[rev-vdW-DF2//r2SCAN+rVV10] amorphous SiO2 with 4.1 OH per nm², reaction O-H* + (O)2Si(SiCl3)Cl* → (O)3Si(SiCl3)* + HCl (later ligand exchange; following O-H* + Si2Cl6 → O-Si(SiCl3)Cl2* + HCl and then O-H* + O-Si(SiCl3)Cl2* → (O)2Si(SiCl3)Cl* + HCl; the grafted Si is bonded to two O of the surface; SiCl3 = trichlorosilyl), 1.45 nm² cell (remark: r2SCAN+rVV10 missed its lab check on barriers; may be largely strain; one patch of a glass that a learned potential made): Ea = 2.65 eV, Ea,rev (from adsorbed products) = 0.86 eV